| compound | space group | system | theory | remark | result |
|---|---|---|---|---|---|
| m-zirconium dioxide | - | point defect Nᵢ, charge +3, C1 symmetry, local vibrational mode: the 3rd highest of 3 | HSE06 at r2SCAN's lattice | its lab check passed, but had no case like this | harmonic wavenumber 911 cm-1 |
| a-InGaZnO₄ (low density, 5.24 g/cc) | - | Zn atom (bonded to 4 O; 1.81 Å from the defect) at an O vacancy (charge +2; the missing O was bonded to 2 Ga and 2 Zn; nearest metals Zn at 1.8 Å, Zn at 2.5 Å, Ga at 2.5 Å, Ga at 2.6 Å and Zn at 3.5 Å) | r²SCAN | not checked against measurements; a learned potential made the glass; includes a lasting rearrangement of the glass; without the cell's charged background, about 0.2 eV higher per unit of positive charge; with the core hole its sign may differ | initial-state Zn 1s binding-energy shift (relative to its element's mean in the defect-free film) 0.42 eV; initial-state Zn 1s binding-energy shift (relative to the same atom without the defect) -0.26 eV |
| TaI₄ adspecies on the Al termination of Al₃Ta(110) | - | - | rev-vdW-DF2 | this method missed its lab check | adsorption energy (negative if bound) -3.59 eV; formation energy (against Ta(s), HI(g) and H2(g)) -5.64 eV |
| monoclinic Y₂Mo₃Si₄ | P2₁/c, #14 | at the r2SCAN equilibrium geometry, lattice constants ordered c < a < b | PBEsol + Boltzmann transport with a constant mean free path | the same calculation in r2SCAN missed its lab check | ordinary weak-field Hall coefficient at 295 K (negative if electron-like) (averaged over directions) -12.2 ×10⁻¹⁰ m³/C |
| rock salt AlN with Zn on 16.7% of the cation sites and Ti on 16.7% of the cation sites | - | stress-free, one quasi-random Al32Zn8Ti8N48 cell | r²SCAN | not checked against measurements | lattice constant a 4.129 Å |
| Hf-O cleavage reaction in the wet etch of Hf silicate by aqueous OH⁻ (model cluster HfF₃-OSi(OH)₃) | - | extra explicit H2O: 3, etchant: 1 mol/L, reaction type: hydrolysis | ωB97M-V/SMD//B3LYP-D4 | this method missed its lab check; no saddle was found, so a constrained structure stands in for it; includes the metal's uptake of water; the metal may hold too few waters; forms with a further bridge, which can be much lower, were left out | electronic energy of the transition state relative to the separated reactants (Hf-O breaks) -165.8 kJ/mol |
| amorphous In-Zn mixed oxide with a molar In-to-Zn ratio of 5:1 | - | In atom (neighbours O at 2.09, 2.14, 2.14, 2.14 and 2.15 Å; nearest metal In at 3.13 Å; 5.09 Å from the defect) at an O vacancy (charge +1; the missing O was bonded to 3 In; nearest metals In at 1.9 Å, In at 2.0 Å, In at 2.1 Å, In at 3.5 Å and In at 3.8 Å) | r²SCAN | a learned potential made the glass; it may ionize in a larger cell; this form is never the stable one in HSE06 | net s spin on the atom (in its PAW sphere) 0.005 electrons; net p spin on the atom (in its PAW sphere) 0.001 electrons; net d spin on the atom (in its PAW sphere) 0.000 electrons |
| cubic Ta (tantalum metal) | Im3̄m, #229 | uniaxial tension along [100] superimposed on a constant hydrostatic pressure of 8 GPa, other stress components relaxed, stress and strain relative to the hydrostatic state | r²SCAN | - | true tensile stress (at 15% tensile strain) 15.5 GPa; true tensile stress (at 16.5% tensile strain) 15.8 GPa; true tensile stress (at 17.5% tensile strain) 15.7 GPa; true tensile stress (at 18.1% tensile strain) 15.4 GPa; true tensile stress (at 18.8% tensile strain) 14.9 GPa; true tensile stress (at 20% tensile strain) 14.0 GPa |